First-principles data

Ta<sub>2</sub>VW<sub>3</sub> (space group #123), (110) surface, t<sub>film</sub> = 4.5 Å by HSE12s → workfunction 4.76 eV
NbWCr2 (space group P4/mmm), neutral W vacancy, 32-atom cell, from the pure elements by HSE06 (remark: doubtful: it includes the strain energy of another functional's geometry) → energy of formation 5.63 eV